First-principles data

We ran r2SCAN meta-GGA on monoclinic Sc₄GeSbSe₂ (P2/m, monoclinic) and found that its imaginary dielectric function ε_2 (interband only) at 0.5 eV is 1.8, its imaginary dielectric function ε_2 (interband only) at 0.75 eV is 3.4, its imaginary dielectric function ε_2 (interband only) at 1 eV is 7.2, its imaginary dielectric function ε_2 (interband only) at 1.25 eV is 9.7, its imaginary dielectric function ε_2 (interband only) at 1.5 eV is 12 and its imaginary dielectric function ε_2 (interband only) at 2 eV is 13.
We ran r2SCAN meta-GGA on orthorhombic barium silver gold oxide Ba₄AgAuO (Cmcm, orthorhombic) and found that its imaginary dielectric function ε_2 (interband only) at 0.5 eV is 39, its imaginary dielectric function ε_2 (interband only) at 0.75 eV is 33, its imaginary dielectric function ε_2 (interband only) at 1 eV is 23, its imaginary dielectric function ε_2 (interband only) at 1.25 eV is 10, its imaginary dielectric function ε_2 (interband only) at 1.5 eV is 7.1 and its imaginary dielectric function ε_2 (interband only) at 2 eV is 5.7.
When Mg2GaAl9 (P4/mmm) is calculated with r2SCAN meta-GGA, the imaginary dielectric function ε_2 (interband only) at 0.5 eV is 219, the imaginary dielectric function ε_2 (interband only) at 0.75 eV is 105, the imaginary dielectric function ε_2 (interband only) at 1 eV is 55, the imaginary dielectric function ε_2 (interband only) at 1.25 eV is 36, the imaginary dielectric function ε_2 (interband only) at 1.5 eV is 34 and the imaginary dielectric function ε_2 (interband only) at 2 eV is 32.
We ran r2SCAN meta-GGA on TaPt2Cu2 (C2/m) and found that its imaginary dielectric function ε_2 (interband only) at 3 eV is 21 and its imaginary dielectric function ε_2 (interband only) at 5 eV is 11.
We ran r2SCAN meta-GGA on rhombohedral intermetallic Ba₂Ca (R3̄m, rhombohedral) and found that its imaginary dielectric function ε_2 (interband only) at 3 eV is 2.9 and its imaginary dielectric function ε_2 (interband only) at 5 eV is 2.0.
When orthorhombic intermetallic Ca₃RhPd₂ (Cmmm, orthorhombic) is calculated with r2SCAN meta-GGA, the imaginary dielectric function ε_2 (interband only) at 0.5 eV is 88, the imaginary dielectric function ε_2 (interband only) at 0.75 eV is 43, the imaginary dielectric function ε_2 (interband only) at 1 eV is 38, the imaginary dielectric function ε_2 (interband only) at 1.25 eV is 24, the imaginary dielectric function ε_2 (interband only) at 1.5 eV is 15 and the imaginary dielectric function ε_2 (interband only) at 2 eV is 9.3.
We ran r2SCAN meta-GGA on tetragonal uranium palladium silicide UPd₂Si₂ (I4/mmm, tetragonal) and found that its imaginary dielectric function ε_2 (interband only) at 3 eV is 9.1 and its imaginary dielectric function ε_2 (interband only) at 5 eV is 9.1.
When tetragonal Cu₂TeBr (P4mm, tetragonal) is calculated with r2SCAN+rVV10, the imaginary dielectric function ε_2 (interband only) at 0.5 eV is 3.5, the imaginary dielectric function ε_2 (interband only) at 0.75 eV is 2.0, the imaginary dielectric function ε_2 (interband only) at 1 eV is 2.2, the imaginary dielectric function ε_2 (interband only) at 1.25 eV is 2.5, the imaginary dielectric function ε_2 (interband only) at 1.5 eV is 2.5 and the imaginary dielectric function ε_2 (interband only) at 2 eV is 2.4.
When Ni6GeB2 (Immm) is calculated with r2SCAN meta-GGA, the imaginary dielectric function ε_2 (interband only) at 0.5 eV is 106, the imaginary dielectric function ε_2 (interband only) at 0.75 eV is 73, the imaginary dielectric function ε_2 (interband only) at 1 eV is 41, the imaginary dielectric function ε_2 (interband only) at 1.25 eV is 29, the imaginary dielectric function ε_2 (interband only) at 1.5 eV is 25 and the imaginary dielectric function ε_2 (interband only) at 2 eV is 20.
We ran r2SCAN meta-GGA on orthorhombic intermetallic Mg₈Au₃Sn₂ (Cmmm, orthorhombic) and found that its imaginary dielectric function ε_2 (interband only) at 0.5 eV is 46, its imaginary dielectric function ε_2 (interband only) at 0.75 eV is 39, its imaginary dielectric function ε_2 (interband only) at 1 eV is 46, its imaginary dielectric function ε_2 (interband only) at 1.25 eV is 31, its imaginary dielectric function ε_2 (interband only) at 1.5 eV is 22 and its imaginary dielectric function ε_2 (interband only) at 2 eV is 15.
When MgZrRh2 (P4/mmm) is calculated with r2SCAN meta-GGA, the imaginary dielectric function ε_2 (interband only) at 0.5 eV is 55, the imaginary dielectric function ε_2 (interband only) at 0.75 eV is 48, the imaginary dielectric function ε_2 (interband only) at 1 eV is 42, the imaginary dielectric function ε_2 (interband only) at 1.25 eV is 37, the imaginary dielectric function ε_2 (interband only) at 1.5 eV is 29 and the imaginary dielectric function ε_2 (interband only) at 2 eV is 16.
We ran r2SCAN meta-GGA on CaLaAgAl (F-43m) and found that its imaginary dielectric function ε_2 (interband only) at 3 eV is 5.9 and its imaginary dielectric function ε_2 (interband only) at 5 eV is 4.6.
When monoclinic La₆GeP₂Te₃ (C2/m, monoclinic) is calculated with r2SCAN+rVV10, the imaginary dielectric function ε_2 (interband only) at 0.5 eV is 2.9, the imaginary dielectric function ε_2 (interband only) at 0.75 eV is 2.2, the imaginary dielectric function ε_2 (interband only) at 1 eV is 3.7, the imaginary dielectric function ε_2 (interband only) at 1.25 eV is 5.0, the imaginary dielectric function ε_2 (interband only) at 1.5 eV is 5.6 and the imaginary dielectric function ε_2 (interband only) at 2 eV is 3.7.
We ran r2SCAN meta-GGA on hexagonal Th₂NbB₆C₃ (P6/mmm, hexagonal) and found that its imaginary dielectric function ε_2 (interband only) at 0.5 eV is 18, its imaginary dielectric function ε_2 (interband only) at 0.75 eV is 30, its imaginary dielectric function ε_2 (interband only) at 1 eV is 38, its imaginary dielectric function ε_2 (interband only) at 1.25 eV is 39, its imaginary dielectric function ε_2 (interband only) at 1.5 eV is 24 and its imaginary dielectric function ε_2 (interband only) at 2 eV is 18.
We ran r2SCAN meta-GGA on monoclinic intermetallic Sr₂Pd₃Ga₂ (C2/m, monoclinic) and found that its imaginary dielectric function ε_2 (interband only) at 3 eV is 8.6 and its imaginary dielectric function ε_2 (interband only) at 5 eV is 4.0.
When hexagonal scandium palladium telluride Sc₆PdTe₂ (P6̄2m, hexagonal) is calculated with r2SCAN meta-GGA, the imaginary dielectric function ε_2 (interband only) at 3 eV is 10 and the imaginary dielectric function ε_2 (interband only) at 5 eV is 8.2.
When orthorhombic intermetallic Ti₆MoRh₅ (Cmmm, orthorhombic) is calculated with r2SCAN meta-GGA, the imaginary dielectric function ε_2 (interband only) at 3 eV is 19 and the imaginary dielectric function ε_2 (interband only) at 5 eV is 13.
When Ba2Au4BiSb3 (P-4m2) is calculated with r2SCAN+rVV10, the imaginary dielectric function ε_2 (interband only) at 0.5 eV is 29, the imaginary dielectric function ε_2 (interband only) at 0.75 eV is 26, the imaginary dielectric function ε_2 (interband only) at 1 eV is 16, the imaginary dielectric function ε_2 (interband only) at 1.25 eV is 13, the imaginary dielectric function ε_2 (interband only) at 1.5 eV is 15 and the imaginary dielectric function ε_2 (interband only) at 2 eV is 18.
We ran r2SCAN meta-GGA on YMg3Zn (P21/m) and found that its imaginary dielectric function ε_2 (interband only) at 3 eV is 11 and its imaginary dielectric function ε_2 (interband only) at 5 eV is 3.4.
When rock salt PuAs is calculated with r2SCAN+rVV10, the imaginary dielectric function ε_2 (interband only) at 3 eV is 7.0 and the imaginary dielectric function ε_2 (interband only) at 5 eV is 7.9.
We ran r2SCAN meta-GGA on rhombohedral copper zinc germanide Cu₆Zn₈Ge (R3̄, rhombohedral) and found that its imaginary dielectric function ε_2 (interband only) at 3 eV is 12 and its imaginary dielectric function ε_2 (interband only) at 5 eV is 5.6.
We ran r2SCAN meta-GGA on La4N3F (Cmmm) and found that its imaginary dielectric function ε_2 (interband only) at 0.5 eV is 12, its imaginary dielectric function ε_2 (interband only) at 0.75 eV is 15, its imaginary dielectric function ε_2 (interband only) at 1 eV is 6.3, its imaginary dielectric function ε_2 (interband only) at 1.25 eV is 2.8, its imaginary dielectric function ε_2 (interband only) at 1.5 eV is 1.3 and its imaginary dielectric function ε_2 (interband only) at 2 eV is 1.3.
We ran r2SCAN meta-GGA on tetragonal scandium vanadium indium nitride Sc₂VInN (P4/mmm, tetragonal) and found that its imaginary dielectric function ε_2 (interband only) at 0.5 eV is 15, its imaginary dielectric function ε_2 (interband only) at 0.75 eV is 20, its imaginary dielectric function ε_2 (interband only) at 1 eV is 26, its imaginary dielectric function ε_2 (interband only) at 1.25 eV is 17, its imaginary dielectric function ε_2 (interband only) at 1.5 eV is 12 and its imaginary dielectric function ε_2 (interband only) at 2 eV is 22.
We ran r2SCAN meta-GGA on Sc3Mg12Zr (P4/mmm) and found that its imaginary dielectric function ε_2 (interband only) at 0.5 eV is 80, its imaginary dielectric function ε_2 (interband only) at 0.75 eV is 42, its imaginary dielectric function ε_2 (interband only) at 1 eV is 25, its imaginary dielectric function ε_2 (interband only) at 1.25 eV is 20, its imaginary dielectric function ε_2 (interband only) at 1.5 eV is 20 and its imaginary dielectric function ε_2 (interband only) at 2 eV is 16.
We ran r2SCAN meta-GGA on cubic iron chromium germanide Fe₂CrGe (F4̄3m, cubic) and found that its imaginary dielectric function ε_2 (interband only) at 0.5 eV is 23, its imaginary dielectric function ε_2 (interband only) at 0.75 eV is 23, its imaginary dielectric function ε_2 (interband only) at 1 eV is 26, its imaginary dielectric function ε_2 (interband only) at 1.25 eV is 32, its imaginary dielectric function ε_2 (interband only) at 1.5 eV is 34 and its imaginary dielectric function ε_2 (interband only) at 2 eV is 22.
When hexagonal niobium molybdenum gallium carbide NbMoGaC (P6₃mc, hexagonal) is calculated with r2SCAN meta-GGA, the imaginary dielectric function ε_2 (interband only) at 0.5 eV is 19, the imaginary dielectric function ε_2 (interband only) at 0.75 eV is 21, the imaginary dielectric function ε_2 (interband only) at 1 eV is 56, the imaginary dielectric function ε_2 (interband only) at 1.25 eV is 38, the imaginary dielectric function ε_2 (interband only) at 1.5 eV is 22 and the imaginary dielectric function ε_2 (interband only) at 2 eV is 14.
When orthorhombic intermetallic LaPd₄Al (Cmmm, orthorhombic) is calculated with r2SCAN meta-GGA, the imaginary dielectric function ε_2 (interband only) at 0.5 eV is 88, the imaginary dielectric function ε_2 (interband only) at 0.75 eV is 60, the imaginary dielectric function ε_2 (interband only) at 1 eV is 39, the imaginary dielectric function ε_2 (interband only) at 1.25 eV is 30, the imaginary dielectric function ε_2 (interband only) at 1.5 eV is 25 and the imaginary dielectric function ε_2 (interband only) at 2 eV is 18.
We ran r2SCAN meta-GGA on trigonal intermetallic Ag₂Au₄Zn₉ (P3̄m1, trigonal) and found that its imaginary dielectric function ε_2 (interband only) at 0.5 eV is 62, its imaginary dielectric function ε_2 (interband only) at 0.75 eV is 39, its imaginary dielectric function ε_2 (interband only) at 1 eV is 34, its imaginary dielectric function ε_2 (interband only) at 1.25 eV is 32, its imaginary dielectric function ε_2 (interband only) at 1.5 eV is 32 and its imaginary dielectric function ε_2 (interband only) at 2 eV is 21.
We ran r2SCAN meta-GGA on orthorhombic intermetallic Mg₃Au₂Al (Ibam, orthorhombic) and found that its imaginary dielectric function ε_2 (interband only) at 3 eV is 8.8 and its imaginary dielectric function ε_2 (interband only) at 5 eV is 2.3.
When LaAgZn11 (C2/m) is calculated with r2SCAN meta-GGA, the imaginary dielectric function ε_2 (interband only) at 0.5 eV is 99, the imaginary dielectric function ε_2 (interband only) at 0.75 eV is 65, the imaginary dielectric function ε_2 (interband only) at 1 eV is 43, the imaginary dielectric function ε_2 (interband only) at 1.25 eV is 37, the imaginary dielectric function ε_2 (interband only) at 1.5 eV is 39 and the imaginary dielectric function ε_2 (interband only) at 2 eV is 33.
When monoclinic intermetallic Zr₃Zn₄Al₂ (C2/m, monoclinic) is calculated with r2SCAN meta-GGA, the imaginary dielectric function ε_2 (interband only) at 0.5 eV is 24, the imaginary dielectric function ε_2 (interband only) at 0.75 eV is 25, the imaginary dielectric function ε_2 (interband only) at 1 eV is 26, the imaginary dielectric function ε_2 (interband only) at 1.25 eV is 23, the imaginary dielectric function ε_2 (interband only) at 1.5 eV is 20 and the imaginary dielectric function ε_2 (interband only) at 2 eV is 17.
We ran r2SCAN meta-GGA on tetragonal intermetallic Zr₂Zn₃ (P4/mbm, tetragonal) and found that its imaginary dielectric function ε_2 (interband only) at 3 eV is 11 and its imaginary dielectric function ε_2 (interband only) at 5 eV is 8.8.